amorphous Si<sub>3</sub>N<sub>4</sub> with surface densities of 4.3 NH<sub>2</sub> and 4.3 NH per nm², reaction N-H* + MoCl5 → N-MoCl4* + HCl at a full inhibitor layer of 2,2,6,6-tetramethyl-3,5-heptanedione (enol) (bound by Hthd + NH2* → C11H19O2* + NH3; 1.7 per nm²), less one molecule per cell,, surface cell area 1.16 nm², p = 10 Pa by transition-state theory on optB88-vdW//r²SCAN+rVV10 (remark: not checked against measurements; an unconfirmed saddle; its edge-sharing tetrahedra may be unusually reactive; one patch of a glass that a learned potential made; the adsorbed precursor is ionized, so this holds only at about one per cell; the reference layer relaxed to a lower form; the slab has a lower form; with estimated vibrations) -> Arrhenius activation energy of the reaction from the adsorbed state (400 °C) 0.14 eV, log10 of the rate constant of the reaction from the adsorbed state in s⁻¹ (400 °C) 9.5
dried amorphous SiO2, with strained, exposed Si and 1.4 free OH per nm², reaction MoO2Cl2 → MoO2Cl2* (in which the surface's O-Si bond parts) at a full inhibitor layer of aniline (bound by aniline → C6H6N* + H*; 1.4 per nm²), less one molecule per cell,, 1.45 nm² cell, gas at 10 Pa by transition-state theory on HSE06-D3(BJ)//r²SCAN+rVV10 (remark: not checked against measurements; an unconfirmed saddle; its electronic state is in doubt; one patch of a glass that a learned potential made; the slab has a lower form; with estimated vibrations) -> Arrhenius activation energy of the reaction from the adsorbed state (400 °C) 0.19 eV, log10 of the rate constant of the reaction from the adsorbed state in s⁻¹ (400 °C) 11.8, log10 of the forward rate per site in s⁻¹, ignoring the reverse reaction (400 °C) 3.1
bare Cu(111) slab, reaction HfCp(NMe2)3 → C11H22HfN3* + H* (by C-H scission; HfCp(NMe2)3 = (cyclopentadienyl)tris(dimethylamido)hafnium) at a full inhibitor layer of acetic acid (bound by AcOH → C2H3O2* + ½ H2; 6.7 per nm²), surface cell area 1.48 nm², p = 10 Pa by transition-state theory on r²SCAN+rVV10 (remark: not checked against measurements; the inhibitors move aside, over an unknown barrier; with estimated vibrations) -> Arrhenius activation energy of the reaction from the adsorbed state (250 °C) 2.11 eV, log10 of the prefactor of the reaction from the adsorbed state in s⁻¹ (250 °C) 12.7, log10 of the rate constant of the reaction from the adsorbed state in s⁻¹ (250 °C) -7.6, log10 of the reaction probability per collision (250 °C) -22.4
bare W(110) slab, reaction Ru(EtCp)2 → C14H17Ru* + H* (by C-H scission; Ru(EtCp)2 = bis(ethylcyclopentadienyl)ruthenium) at a full inhibitor layer of aniline (bound by aniline → C6H6N* + ½ H2; 2.0 per nm²), less one molecule per cell,, surface cell area 1.48 nm², p = 10 Pa by transition-state theory on rev-vdW-DF2//r²SCAN+rVV10 (remark: not checked against measurements; with estimated vibrations) -> Arrhenius activation energy of the reaction from the adsorbed state (250 °C) 0.37 eV, log10 of the rate constant of the reaction from the adsorbed state in s⁻¹ (250 °C) 9.5, log10 of the reverse rate constant in s⁻¹ (250 °C) 4.6, log10 of the reaction probability per collision (250 °C) 0.0
amorphous Al2O3 with 7.2 OH per nm², carrying the product of MoCl5 → MoCl4* + Cl* (with one of the surface's O pulled off it and onto the Mo in the product's settled form, so that the unit has no bond to the surface), reaction MoOCl4* + H2 → MoHOCl3* + HCl, surface cell area 1.11 nm², p = 10 Pa by transition-state theory on HSE06-D3(BJ)//r²SCAN+rVV10 (remark: not checked against measurements; one patch of a glass that a learned potential made; the precursor's own reaction is doubtful; the slab has a lower form) -> Arrhenius activation energy of the reaction from the adsorbed state (250 °C) 1.03 eV, log10 of the rate constant of the reaction from the adsorbed state in s⁻¹ (250 °C) -0.4, log10 of the reverse rate constant in s⁻¹ (250 °C) 9.9, Arrhenius activation energy of desorption of the gaseous product (250 °C) 0.42 eV, log10 of the rate constant of desorption of the gaseous product in s⁻¹ (250 °C) 11.2, log10 of the reaction probability per collision (250 °C) -12.4
amorphous HfO<sub>2</sub> film surface with an areal OH density of 6.7/nm², reaction O-H* + SiMe2(nBu)(NMe2) → O-SiMe2(nBu)* + HNMe2 (SiMe2(nBu)(NMe2) = butyl(dimethylamino)dimethylsilane), surface cell area 1.19 nm², p = 10 Pa by transition-state theory on HSE06-D3(BJ)//r²SCAN+rVV10 (remark: r2SCAN+rVV10 missed its lab check on sticking probabilities; crowded by its periodic images; one patch of a glass that a learned potential made) -> Arrhenius activation energy of the reaction from the adsorbed state (250 °C) 1.25 eV, log10 of the rate constant of the reaction from the adsorbed state in s⁻¹ (250 °C) -0.1
bare Ru(0001) slab, reaction Hf(NEtMe)4 → C12H31HfN4* + H* (by C-H scission; Hf(NEtMe)4 = tetrakis(ethylmethylamido)hafnium) at a full inhibitor layer of bis(dimethylamino)dimethylsilane (bound by SiMe2(NMe2)2 → SiC6H17N2* + ½ H2; 1.9 per nm²), surface cell area 1.57 nm², p = 10 Pa by transition-state theory on optB88-vdW//r²SCAN+rVV10 (remark: not checked against measurements; the inhibitors move aside, over an unknown barrier; with estimated vibrations) -> Arrhenius activation energy of the reaction from the adsorbed state (250 °C) 1.17 eV, log10 of the rate constant of the reaction from the adsorbed state in s⁻¹ (250 °C) -1.5, log10 of the reverse rate constant in s⁻¹ (250 °C) 6.8, log10 of the reaction probability per collision (250 °C) -12.9